Computed values

With r2SCAN+rVV10, we obtain for tetragonal Rb2AsI5 [I4mm] a formation energy of -0.94 eV/atom. With r²SCAN, we obtain for monoclinic Li3HgZn2In3S9 [Cm] a formation energy of -0.95 eV/atom. With r²SCAN, we obtain for the (102) surface plane of tetragonal MgIr2Al [P4/mmm] a surface energy of 2.33 J/m2. Calculations on the (010) surface plane of orthorhombic Cu5Au3Te [Cmcm] with the study of adsorption in HSE06 (starting from r2SCAN's structures) yield an adsorption energy of H by HSE06 of 0.31 eV, an adsorption energy of CO by HSE06 of 0.00 eV and an adsorption energy of H less that of CO by HSE06 of 0.31 eV. With r2SCAN+rVV10, we obtain for Cd2(SH)SBr [P21/m] a formation energy of -0.67 eV/atom. With r²SCAN, we obtain for a neutral missing O atom (V(O)) in trigonal TlY2Pa3O12 [P-3m1] (μ_O at the O-rich limit) a formation energy of 1.71 eV. With r2SCAN+rVV10, we obtain for tetragonal LaSbTe [P4/nmm] a density of 6.92 g/cm³, an energy above competing phases of -91 meV/atom, a cohesive energy of 4.67 eV/atom and a states at Fermi level of 0.23 per eV per atom. With r2SCAN+rVV10, we obtain for monoclinic AgBeGaTe3 [Cc] a formation energy of -0.33 eV/atom. Calculations on tetragonal Hg2SnS4 [I-4] with r2SCAN+rVV10 yield a shear modulus of 16 GPa and a Young's modulus of 42 GPa. Calculations on tetragonal Rb6W2O9 [I4/m] with HSE yield a computed least direct gap of 2.95 eV. With r²SCAN, we obtain for tetragonal BaMgSi [P4/nmm] a mean energy of a set of vacancies of 1.74 eV. With r²SCAN, we obtain for monoclinic Si4SeS7 [C2] a density of 2.34 g/cm³, an energy above competing phases of 40 meV/atom and a cohesive energy of 4.18 eV/atom.